DFT (PBEsol) predicts that a (110) film of Pt3Ag7 (about 9 Å thick ({111} on the underlying cubic axes)) has an electronic DOS in a window of about ±0.2 eV centered on the Fermi energy of 0.541 states/eV per atom.

HSE06 hybrid DFT gives Hf3Co2Si4 (C2/m) an electronic DOS in a window of about ±0.2 eV centered on the Fermi energy of 0.345 states/eV per atom.

vdW-DF2 gives the (110) face of Pd3Ti5 (P4/mmm) (6.1-Å-thick slab) an electronic DOS in a window of about ±0.2 eV centered on the Fermi energy of 1.430 states/eV per atom.

r²SCAN+SOC predicts that the (101) face of Mo2WTa3 (P4/mmm) (12.1-Å-thick slab) has an electronic DOS in a window of about ±0.2 eV centered on the Fermi energy of 0.820 states/eV per atom.

OFR2 gives the (110) surface of TaPtCuZn (F-43m) (17.4 Å film) an electronic DOS in a window of about ±0.2 eV centered on the Fermi energy of 0.553 states/eV per atom.

HSE06 hybrid DFT gives the (100) surface of Au3In5Sn (Imm2) (9.2 Å film) (remark: doubtful) an electronic DOS in a window of about ±0.2 eV centered on the Fermi energy of 0.350 states/eV per atom.

TM predicts that the (110) face of IrRuMnNb (F-43m) (6.5-Å-thick slab) has an electronic DOS in a window of about ±0.2 eV centered on the Fermi energy of 0.748 states/eV per atom, a spin polarization P close to the Fermi level of 25.46 % and a maximum atom-resolved spin moment of 3.835 Bohr magnetons.

HSE06 hybrid DFT gives the (11-20) face of Al3CuCo (R3m) (6.8-Å-thick slab) an electronic DOS in a window of about ±0.2 eV centered on the Fermi energy of 0.303 states/eV per atom, a spin polarization P close to the Fermi level of 15.70 % and a maximum atom-resolved spin moment of 1.917 Bohr magnetons.

HSE12s gives the (110) face of Al4Fe5W (P4/mmm) (8.1-Å-thick slab) an electronic DOS in a window of about ±0.2 eV centered on the Fermi energy of 0.314 states/eV per atom, a spin polarization P close to the Fermi level of -7.72 % and a maximum atom-resolved spin moment of 3.241 Bohr magnetons.

HSE06 hybrid DFT predicts that the (100) surface of YPtAg2 (I4/mmm) (4.0 Å film) has an electronic DOS in a window of about ±0.2 eV centered on the Fermi energy of 0.526 states/eV per atom.

r2SCAN meta-GGA gives the (100) surface of MnFe2Ni (I4/mmm) (3.5 Å film) an electronic DOS in a window of about ±0.2 eV centered on the Fermi energy of 0.793 states/eV per atom, a spin polarization P close to the Fermi level of -61.49 % and a maximum atom-resolved spin moment of 4.005 Bohr magnetons.

DFT (PBEsol) gives the (11-20) face of AlRu4Ta3 (R-3m) (4.4-Å-thick slab) an electronic DOS in a window of about ±0.2 eV centered on the Fermi energy of 0.682 states/eV per atom.